First-principles data

| crystal | space group | system | method | result |
|---|---|---|---|---|
| Si3CGe2 | P3m1 | (11-20) surface, 3.6 Å film | PET-OMat-S (machine-learned potential) | γ_surf 0.53 J/m^2 |
| SrCd2P2 (0001) | P-3m1, trigonal | film thickness 14.6 Å | DFT-PBE | electron affinity 3.49 eV |
| WN | P-3m1, trigonal | neutral vacancy on the tungsten sublattice (VW), cell size N_atoms = 36 | DFT-PBEsol | mean outward relaxation of the nearest neighbours around the defect -0.011 Å; greatest distance moved by any host atom 0.178 Å |
| WTiO4 (1 0 0) | I-4m2, tetragonal | film thickness 5.9 Å | DFT-PBE | γ_surf 1.17 J/m^2 |